Computed values

4H-SiC (P6_3mc, #186), carbon-site phosphorus neighboring carbon-site nitrogen, 4H polytype, charge +1, spin 1/2, on the hexagonal site of C and the hexagonal site of C, about C1 symmetry, nucleus: Si with 3 C at 1.87 to 1.89 Å and 1 N at 1.90 Å, 2.74 Å from the atom with the most spin by r2SCAN on HSE06 geometries (remark: sensitive to the k-mesh) => ∫(ρ↑ − ρ↓) dV over the atom's Voronoi cell 0.088 electrons
diamond cubic Si (Fd-3m), Mg on Si's site, charge +1, spin 3/2, about Td symmetry, nucleus: Si with 4 Si at 2.35 to 2.36 Å, 7.73 Å from the atom with the most spin, mean of 12 alike by PBEsol on HSE06 geometries (remark: a mean over unlike nuclei or directions) => ∫(ρ↑ − ρ↓) dV over the atom's Voronoi cell 0.017 electrons